When RhO2 (P42/mnm) is calculated with PBEsol, the (ρλ)_c is 11.83 10⁻¹⁶ Ω m². We ran PBEsol on Cd2 Li1 P2 (I4/mmm, no. 139) and found that its (ρλ)_c is 6.865 10⁻¹⁶ Ω m². When BaSi2 (P-3m1) (on the lattice of CaSi2) is calculated with r2SCAN, the (ρλ)_c is 25.44 10⁻¹⁶ Ω m². When Cu2 La1 Si2 (I4/mmm, no. 139) is calculated with r2SCAN, the (ρλ)_c is 14.00 10⁻¹⁶ Ω m².